Simulation summary

According to ωB97M-V//PBE0-D3(BJ), the gas-phase reaction Zn(acac)2(NMe3) → Zn(acac)2 + NMe3 (acac: acetylacetonato) (remark: not checked against measurements) has a free energy change ΔG for the reaction at 298 K, 1 bar of 8 kJ/mol and a free energy change ΔG for the reaction at 500 K, 1 bar of -25 kJ/mol.
At the optB88-vdW//rev-vdW-DF2 level, the reaction CH3OH* → CH3* + OH* on Mo(110) precovered with 1.1 PhMe per nm² (slab area 1.75 × 10⁻¹⁴ cm² per cell) (remark: the same calculation in rev-vdW-DF2 missed its lab check on clean surfaces' barriers) shows an activation energy (Ea) relative to the adsorbed reactant state of 0.89 eV and a reverse Ea relative to isolated adsorbed products of 2.79 eV.